| Formula | Space group | Case | Method | Remark | Magnetic moment per atom [μB per atom] | expt. |
|---|---|---|---|---|---|---|
| MnVCo6In4 | C2/m | - | BLYP | - | 0.52 | - |
| Co₇In | Fm3̄m | constrained to the Rh₇In lattice | LDA | - | 1.40 | - |
| NiRh5 | P-6m2 | - | r2SCAN | doubtful | 0.36 | - |
| Co₂MnZn₄ | R3̄m | - | WC | - | 0.62 | - |
| CrRbS₂ | R3m | under biaxial strain of +1% in the (101̄0) plane | PBEsol0 | - | 0.75 | - |
| Fe₃V | Pm3̄m | - | SCAN | doubtful | 1.19 | - |
| GdIr₃Pt₂ | P6/mmm | - | r2SCAN | - | 1.15 | - |
| Co₃Ni₂Pt | P4/mmm | constrained to the PtNi₂Al₃ lattice | PBEsol | - | 1.21 | - |
| CoGa₂Nb | P4/mmm | -1% strain applied along the [100] axis | HSE12s | - | 0.45 | - |
| Co₆Sn₃TiV₂ | Immm | external pressure of 8 GPa | r2SCAN | - | 0.67 | - |
| AgEuFSe | P4/nmm | uniaxial ε_[110] = +3%, ε⊥ = 0 | HSE06 | - | 1.75 | - |
| CoCu₂Se₄Si | Fmm2 | - | OFR2 | - | 0.00 | - |
| C38-type AlGeMn | - | +1% strain applied along the [001] axis | PBEsol | - | 0.61 | unstrained AlGeMn (Cu2Sb type, P4/nmm): saturation moment per atom = 0.567 μB |
| Nd2Ir3Pt | R-3m | - | HSE06 | - | 1.03 | - |
| Au₂GaMn | Fm3̄m | +2.4% strain applied along the [110] axis | HSE06 | - | 1.12 | - |
| EuLaPo₂ | P4/mmm | +2.25% [001]/[100] shear strain | r2SCAN | - | 1.76 | - |